Computed values

EAM (force field) predicts that AlTi (space group P-6m2) has a total energy with respect to the CuPt structure type of 7.99 meV/atom.
LDA gives B2 MgSc (space group Pm-3m) (started as CsCl type) (remark: doubtful: it includes the strain energy of another functional's geometry) a total energy with respect to the CuPt structure type of -60.63 meV/atom.
MACE-MPA-0 (machine-learned potential) predicts that WCu (space group Pm-3m) has a total energy with respect to the CuPt structure type of 147.5 meV/atom.
PET-OMAD-S (machine-learned potential) gives TaAl (space group Pm-3m) a total energy with respect to the CuPt structure type of 163.6 meV/atom.
WC gives CuIr (space group Pm-3m) (remark: doubtful: it includes the strain energy of another functional's geometry) a total energy with respect to the CuPt structure type of 200.4 meV/atom.
r2SCAN+rVV10 gives L10 PdFe (remark: doubtful: it includes the strain energy of another functional's geometry) a total energy with respect to the CuPt structure type of -92.84 meV/atom.
EAM (force field) gives PtAu (space group Pm-3m) a total energy with respect to the CuPt structure type of -14.59 meV/atom.
PBE predicts that CuTa (space group Pm-3m) (initially P4/mmm) has a total energy with respect to the CuPt structure type of -66.01 meV/atom.